DFT results

compound, symmetry, case, theory, remark, result
CsCl-type FeCo, -, dilute P dopant, DFT (r2SCAN), it replaces Fe; with a chemical potential of -0.43 eV for the replaced atom, solution energy relative to the elemental solute -0.52 eV
BaMgF4, Cmc21, "interstitial Mg, in the growth that favours it most", r2SCAN with HSE06 band edges, further charges may be stable, energy of formation for net charge +2 with the electron chemical potential at the VBM -12.74 eV; energy of formation for net charge +1 with the electron chemical potential at the VBM -4.79 eV; energy of formation for net charge 0 with the electron chemical potential at the VBM 4.09 eV
ordered CaAuIn0.5Al1.5, "Cm, #8", "(100) surface plane, top layer Ca, then In and, on the other side, top layer Ca, then Al", DFT (r2SCAN), -, γ_avg 0.88 J/m2; mean tensile surface stress averaged over in-plane directions 0.6 N/m
beta-gallium selenide, -, N dopant on a Se site, r2SCAN+rVV10 with HSE06 band edges, -, emission FWHM at 300 K for electron capture in charge state 0 0.24 eV